First-principles data

ZnNiPt3 (No. 63), FM state by r²SCAN => E_f -0.32 eV/atom
Ni4FeV (No. 65), at the lattice parameters of VFePd4 by DFT-LDA (remark: doubtful) => D(E) averaged from about 0.4 eV below to about 0.4 eV above EF 1.347 states/eV per atom, largest single-site spin moment (m_max) 2.431 μB
α-carbon monoxide, under an applied pressure of 2 GPa by HSE06+D3 => lattice parameter a 5.146 Å, theoretical density 1.365 g cm⁻³, mean nearest-neighbor separation 1.130 Å, distance from carbon to the closest atom in its first coordination shell 1.130 Å, distance from C to its farthest first-shell neighbor 1.130 Å, volume change -22.78 % [lab value: CO (cubic, P213) at ambient pressure: a = 5.641 Å; CO (solid, P213) at ambient pressure: density = 1.05 g/cm³ (corrected to 0 K)]
NiV4InSe8 (No. 216) by DFT-LDA => magnetic moment per atom 0.36 μ_B/atom
SnPt4Sr (No. 216), at the lattice parameters of SrAu4Sn by HSE => computed Eg 0.00 eV
In2Au (No. 62), -3% biaxial strain parallel to (001) by r²SCAN => D(E) averaged from about 0.4 eV below to about 0.4 eV above EF 0.341 states/eV per atom, ⟨σ∥⟩ (tension positive) -1.844 GPa
TlNa2AsO4 (No. 121) by GGA-PBEsol => harmonic mean of the directional hole effective masses 1.302 m₀
Mg2SrSb2O8 (No. 148), (0001) in-plane biaxial strain of +2.25%, no out-of-plane cell relaxation by GGA-PBEsol => harmonic mean of the directional hole effective masses 2.795 m₀, strain energy per atom 8.082 meV per atom, ⟨σ∥⟩ (tension positive) 4.493 GPa
Sn2TiSc3N2 (No. 156) by GGA-PBEsol => lowest q = 0 optical phonon frequency ν_opt (minus sign if imaginary) 65.10 cm^-1
AgCuPd6Ca8 (No. 42), (100) in-plane biaxial strain of -4.5%, no out-of-plane cell relaxation by GGA-PBEsol => computed Eg 0.00 eV
RhCs2F5 (No. 123) by SevenNet-0 (machine-learned potential) => c44 10.98 GPa, polycrystalline Poisson's ratio ν (Hill average) 0.279, longitudinal sound velocity vl (polycrystalline) 3.044 km/s, isotropic aggregate VS 1.684 km/s, Debye temperature ΘD from the average sound velocity 197.4 K
1T-PtSe2 (P-3m1), +2.25% biaxial strain in the (0001) plane, other dimensions held by DFT-LDA (remark: without LO-TO splitting) => top zone-centre optical mode 213 cm^-1
MgLaNi2Sb2 (P-3m1) by AM05 => D(E) averaged from about 0.2 eV below to about 0.2 eV above EF 0.534 states/eV per atom
CdRb2CsF5 (No. 71), -0.75% biaxial strain parallel to (100) by HSE => distance from Rb to its farthest first-shell neighbor 2.946 Å, strain component in the direction normal to (100) 0.429 %
TiRh2Al5 (Cm) by r²SCAN => average Rh-site bond length (11 nearest neighbors) 2.722 Å
WSb2 (No. 140) by r²SCAN => theoretical density 11.28 g cm⁻³, mean nearest-neighbor separation 2.882 Å, lattice parameter a 6.610 Å, length of lattice vector c 5.759 Å, smallest separation between any tungsten atom and another atom 2.879 Å